HCl on an amorphous HfO₂ film surface with [OH] = 6.7 nm⁻² (adsorbed as the whole molecule, 0.84 per square nanometre) was studied in HSE06-D3//r²SCAN+rVV10 (remark: not checked against measurements; one small patch, and a learned potential made the glass; at best metastable, as a reacted form is lower in r2SCAN+rVV10), where its E_ads (negative for stable adsorption) equals -0.59 eV.
SnCl₄ on β-Si₃N₄(0001) with surface coverages of 6.0 NH₂/nm² and 6.0 NH/nm² (adsorbed as the whole molecule, 0.67 per square nanometre) was studied in RPBE-D3//r²SCAN+rVV10 (remark: not checked against measurements), where its E_ads (negative for stable adsorption) equals -1.02 eV.
Within RPBE-D3//r²SCAN+rVV10, SiHMe3 adsorbed on Si(100)-(2×1), with one NH2 and one H on each dimer, and every NH2 on the same side of the row (coverage 0.85 per nm², intact) (remark: not checked against measurements) is found to have an E_ads (negative for stable adsorption) of -0.40 eV.
Pt(MeCp)Me3 adsorbed on 4H-SiC(0001), with one OH on each top Si atom (adsorbed as the whole molecule, 1.02 per square nanometre) was studied in r²SCAN+rVV10 (remark: not checked against measurements; an idealized termination), where its E_ads (negative for stable adsorption) equals -0.63 eV.
Ta(NMe2)5 adsorbed on bare anatase TiO2(101) (adsorbed as the whole molecule, 0.52 per square nanometre) was studied in HSE06-D3//r²SCAN+rVV10 (remark: not checked against measurements), where its E_ads (negative for stable adsorption) equals -1.72 eV.
Within rev-vdW-DF2, WF₆ on clean Ru(0001) (adsorbed as the whole molecule, 0.99 per square nanometre) (remark: the same calculation in r2SCAN+rVV10 missed its lab check) is found to have an E_ads (negative for stable adsorption) of -0.68 eV.
SiCl₃N(C(CH₃)(NCH₃))(CH₃) adsorbed on Si-terminated CoSi₂(111) was studied in rev-vdW-DF2 (remark: this method missed its lab check; a lower, chelated state may have been missed), where its adsorption energy (negative values indicate binding) equals -0.64 eV and its formation energy referenced to gas-phase CH₄, NH₃, SiH₄, HCl and H₂ equals 0.82 eV.
Rh(acac)3 adsorbed on Rh(211) (acac: acetylacetonate) was studied in rev-vdW-DF2 (remark: this method missed its lab check), where its adsorption energy (negative values indicate binding) equals -2.83 eV and its formation energy taking Rh(s), CH₄(g), H₂O(g) and H₂(g) as the reference states equals 13.89 eV.
H2O2 adsorbed on α-cristobalite SiO2(101) with 2.4 OSiMe3 and 2.4 OH per nm² (coverage 0.61 per nm², intact) was studied in RPBE-D3//r²SCAN+rVV10 (remark: not checked against measurements; one of several forms of this termination; at best metastable, as a reacted form is lower in r2SCAN+rVV10), where its E_ads (negative for stable adsorption) equals -0.61 eV.
HCHO/RuSi(110) (CsCl-type, Ru/Si-terminated) was studied in r²SCAN+rVV10//rev-vdW-DF2 (remark: the same calculation in rev-vdW-DF2 missed its lab check), where its adsorption energy (negative values indicate binding) equals -1.04 eV and its E_form (ref. CH₄(g), H₂O(g), H₂(g)) equals 1.57 eV.
Within rev-vdW-DF2//r²SCAN+rVV10, Si₂H₆ adsorbate on a bare m-ZrO₂(1̄11) slab (adsorbed as the whole molecule, 0.75 per square nanometre) (remark: not checked against measurements; at best metastable, as a reacted form is lower in r2SCAN+rVV10) is found to have an E_ads (negative for stable adsorption) of -0.74 eV.
HF adsorbed on Ge(110), with one H on each top Ge atom (coverage 0.74 per nm², intact) was studied in RPBE-D3//r²SCAN+rVV10 (remark: not checked against measurements), where its E_ads (negative for stable adsorption) equals -0.14 eV.
N(CH₃)₃ on the (110) surface of molybdenum was studied in r²SCAN+rVV10//rev-vdW-DF2 (remark: the same calculation in rev-vdW-DF2 missed its lab check), where its adsorption energy (negative values indicate binding) equals -1.34 eV and its E_form (ref. CH₄(g), NH₃(g), H₂(g)) equals 1.62 eV.
Al(CH3)3 adsorbed on Al-terminated θ-CuAl2(001) was studied in rev-vdW-DF2 (remark: this method missed its lab check), where its adsorption energy (negative values indicate binding) equals -0.98 eV and its formation energy, ΔE_form, using solid Al, CH₄ gas and H₂ gas as references equals 1.02 eV.
Within rev-vdW-DF2//r²SCAN+rVV10, acetone adsorbed on bare α-Al2O3(0001) (adsorbed as the whole molecule, 0.73 per square nanometre) is found to have an E_ads (negative for stable adsorption) of -1.56 eV.
Within r²SCAN+rVV10, AlMe2(OiPr) adsorbed on TiN(111), with a full layer of NH in the places of the next N (adsorbed as the whole molecule, 1.08 per square nanometre) (remark: not checked against measurements; an idealized termination; counts from the monomer, though the vapour can be largely dimers) is found to have an E_ads (negative for stable adsorption) of -1.39 eV.
Within r²SCAN+rVV10, NiCp2 adsorbed on bare cubic TaN(100), distorted (adsorbed as the whole molecule, 0.65 per square nanometre) (remark: this method missed its lab check; partly dissociated, with a bond stretched by over 18%; the thin slab distorts; the surface is metastable, as it has a lower form) is found to have an E_ads (negative for stable adsorption) of -2.88 eV.
CH₃NCH₂ surface species on a NiSi₂(111) slab with silicon termination was studied in optB88-vdW//rev-vdW-DF2 (remark: the same calculation in rev-vdW-DF2 missed its lab check), where its adsorption energy (negative values indicate binding) equals -1.41 eV and its E_form (ref. CH₄(g), NH₃(g), H₂(g)) equals 1.64 eV.
H2O adsorbed on Al/Ni-terminated NiAl(110) precovered with 10.7 O per nm² (0.94 nm² cell) was studied in RPBE//rev-vdW-DF2 (remark: the same calculation in rev-vdW-DF2 missed its lab check on clean surfaces; the surface itself rearranges), where its adsorption energy (negative values indicate binding) equals -0.82 eV and its change in adsorption energy relative to the clean surface (positive = weaker binding) equals -0.63 eV.
MeSH adsorbed on bare Co(0001) (adsorbed as the whole molecule, 1.19 per square nanometre) was studied in vdW-DF2 (remark: the same calculation in r2SCAN+rVV10 missed its lab check; at best metastable, as a reacted form is lower in r2SCAN+rVV10), where its E_ads (negative for stable adsorption) equals -0.47 eV.
Ir(EtCp)(cod) adsorbed on Ir(111) (cod: 1,5-cyclooctadiene) was studied in RPBE//rev-vdW-DF2 (remark: the same calculation in rev-vdW-DF2 missed its lab check), where its adsorption energy (negative values indicate binding) equals 0.24 eV and its formation energy, ΔE_form, using solid Ir, CH₄ gas and H₂ gas as references equals 17.92 eV.
H2O adsorbed on GaN(0001), with NH2 on three in four of the top Ga atoms and NH3 on the rest (coverage 0.95 per nm², intact) was studied in r²SCAN+rVV10 (remark: not checked against measurements; the slab has an unscreened polarization field), where its E_ads (negative for stable adsorption) equals -0.37 eV.
Within optB88-vdW//rev-vdW-DF2, CH₃I bound to the Si-terminated (210) face of TiSi (unit cell with b < c < a) (remark: the same calculation in rev-vdW-DF2 missed its lab check) is found to have an adsorption energy (negative values indicate binding) of -0.96 eV and an E_form (ref. CH₄(g), HI(g), H₂(g)) of -0.33 eV.
MoO₂Cl₂/Cl/Si₀.₅Ge₀.₅(100)-(2×1) with 1 ML Cl, i.e. one Cl per surface dimer atom (adsorbed as the whole molecule, 0.82 per square nanometre) was studied in HSE06-D3//r²SCAN+rVV10 (remark: not checked against measurements; one random arrangement of the alloy; at best metastable, as a reacted form is lower in r2SCAN+rVV10), where its E_ads (negative for stable adsorption) equals -0.48 eV.